hydroxylated α-cristobalite SiO$_2$(101) with 4.9 single silanols per nm², reaction O-H* + SiMe3(OEt) → O-SiMe2(OEt)* + CH4 (first ligand exchange), cell cross-section 1.63 nm² parallel to the surface
functional: HSE06-D3(BJ)//r2SCAN+rVV10
remark: not checked against measurements
reactant adsorption energy (negative if bound): -0.93 eV
energy of reaction between isolated reactants and isolated products: -1.98 eV
E$_{rxn}$ with the gaseous product still adsorbed, relative to the separated reactants: -2.16 eV
energy needed to release the adsorbed product into the gas phase: 0.18 eV

clean Si(001) 2×1, reaction SiH2I2(g) → SiH2I* + I* (dissociative adsorption; the two halves go to neighbouring atoms of two dimers in one row) at whichever two nearby dimer atoms give the lowest path (bare Si and bare Si), cell cross-section 2.36 nm² parallel to the surface
functional: HSE06-D3(BJ)//r2SCAN+rVV10
remark: not checked against measurements
reactant adsorption energy (negative if bound): -1.08 eV
energy of reaction from isolated reactants to product, at the best site identified: -3.30 eV